Al in the symmetric tilt Σ3(112)/[1-10] GB of fcc Rh, substituting for Rh 0.5 Å from the boundary plane, one solute atom per 0.71 nm² / r2SCAN meta-GGA (remark: this method missed its lab check) / dopant or impurity segregation energy, bulk Rh substitutional site as zero (negative if trapped) 0.03 eV